{"compound": "zinc-blende AlP", "space_group": "F-43m", "system": "Li on Al's site", "method": "DFT-r2SCAN", "nearest-neighbor Li-P distance (charge state -1) [angstrom]": 2.37, "off-center displacement of Li (charge state -1) [angstrom]": 0.05, "nearest-neighbor Li-P distance (charge state -2) [angstrom]": 2.37, "off-center displacement of Li (charge state -2) [angstrom]": 0.05}